First-principles data

Pca2_1 HfO2:Ce (6.25% of cation sites) with the dopants placed in successive adjacent cation planes perpendicular to the polar phase's c axis, 0 GPa, relaxed Hf30Ce2O64 supercell, single domain, 1-axis on the long axis, 3-axis on the polarization vector as defined from cubic fluorite | r2SCAN meta-GGA (remark: not checked against measurements) | elastic constant C44: 94 GPa | elastic constant C55: 87 GPa | elastic constant C66: 128 GPa
polar orthorhombic (Pca21) ZrO2 with Sr on 3.12% of the cation sites and Ta on 6.25% of the cation sites, mechanically free, single Zr29Ta2SrO64 SQS, monodomain, long axis as 1, polarization as 3, sign of P taken from the fluorite reference | DFT-LDA (remark: not checked against measurements) | elastic constant C44: 85 GPa | elastic constant C55: 91 GPa | elastic constant C66: 127 GPa